Calculated properties

| Crystal | Space group | Theory | Interband ε2 (0.5 eV) | Interband ε2 (0.75 eV) | Interband ε2 (1 eV) | Interband ε2 (1.25 eV) | Interband ε2 (1.5 eV) | Interband ε2 (2 eV) |
|---|---|---|---|---|---|---|---|---|
| Ba3Pd4Zn2 | #12 | r²SCAN | 60 | 35 | 23 | 19 | 13 | 9.7 |
| Sr2MgCu3Ge4 | #115 | r²SCAN | 76 | 36 | 23 | 20 | 14 | 6.4 |
| Mg5In4 | I4/mmm | r²SCAN | 166 | 87 | 55 | 48 | 48 | 18 |
| YCu2In3 | #191 | r²SCAN | 29 | 25 | 33 | 38 | 37 | 28 |
| Ru2FeGa | #225 | r²SCAN | 45 | 32 | 29 | 32 | 38 | 33 |
| Sr2AlSn3 | #8 | r²SCAN | 45 | 43 | 25 | 30 | 27 | 20 |
| Cu3RuS4 | #121 | r²SCAN | 42 | 28 | 26 | 24 | 26 | 16 |
| Y2MgMnC | #123 | r²SCAN | 62 | 45 | 27 | 15 | 14 | 12 |